Computed values

t-PbZr₀.₅Ti₀.₅O₃(001) (space group P4mm) between Rh-terminated RhAl(001) electrodes in short circuit, 17 cation planes thick, ending in PbO, ordered alloy, CsCl-type RhAl strained to fit the film, abrupt single-domain model
functional: r²SCAN+rVV10
remark: not checked against measurements
min. principal electrode strain for lattice matching to the film (tensile > 0): -5.2 %
major principal strain imposed on the electrode to fit the film (positive in tension): -5.2 %

orthorhombic (Pca2_1) Hf₀.₅Zr₀.₅O₂(001) ferroelectric capacitor with Pd(110) electrodes at zero bias, film thickness 8 cation planes, chemically ordered alloy, face-centered cubic palladium strained in-plane to match the film, atomically sharp interfaces, single-domain state, P measured from cubic fluorite
functional: r²SCAN+rVV10
remark: not checked against measurements
min. principal electrode strain for lattice matching to the film (tensile > 0): -4.9 %
major principal strain imposed on the electrode to fit the film (positive in tension): -3.1 %

TiB₂/o-ZrO₂/TiB₂ stack in short circuit ((001)-oriented Pca2_1 film, Ti-terminated (0001) electrodes), single-domain slab with 8 cation planes, TiB₂ in the AlB₂ structure strained to fit it, atomically abrupt interfaces, polarization measured from the cubic fluorite structure
functional: r²SCAN+rVV10
remark: not checked against measurements
min. principal electrode strain for lattice matching to the film (tensile > 0): 0.4 %
major principal strain imposed on the electrode to fit the film (positive in tension): 0.6 %

WSi₂(110)/wz-Al₀.₈₆B₀.₁₄N(0001)/WSi₂(110) stack in short circuit, 8 cation planes thick, ordered alloy with zigzag chains of the rarer cation, tetragonal WSi2 strained to fit the film, single domain
functional: r²SCAN+rVV10
remark: not checked against measurements
min. principal electrode strain for lattice matching to the film (tensile > 0): 2.1 %
major principal strain imposed on the electrode to fit the film (positive in tension): 3.1 %

wurtzite Al₀.₈₆B₀.₁₄N(0001) film sandwiched between N-terminated TiN(111) electrodes under short-circuit conditions, monodomain ordered-alloy slab of 8 cation planes, minority cations forming zigzag chains, NaCl-structure TiN strained to be commensurate with the slab
functional: r²SCAN+rVV10
remark: not checked against measurements
min. principal electrode strain for lattice matching to the film (tensile > 0): 1.4 %
major principal strain imposed on the electrode to fit the film (positive in tension): 1.7 %

wurtzite-phase Al₀.₈₆Sc₀.₁₄N (0001) layer between two grounded Ti (0001) contacts, single-domain film 8 cation planes thick, less abundant cation ordered in zigzag chains, hexagonal close-packed titanium strained to match the film
functional: r²SCAN+rVV10
remark: not checked against measurements
min. principal electrode strain for lattice matching to the film (tensile > 0): -4.7 %
major principal strain imposed on the electrode to fit the film (positive in tension): -4.4 %

a shorted capacitor of polar (Pca21) Hf0.5Zr0.5O2 (001) between Cr(110) electrodes, 8 cation planes thick, ordered alloy, bcc Cr strained to fit the film, abrupt single-domain model, polarization counted from cubic fluorite
functional: r²SCAN+rVV10
remark: not checked against measurements
min. principal electrode strain for lattice matching to the film (tensile > 0): -5.4 %
major principal strain imposed on the electrode to fit the film (positive in tension): -0.7 %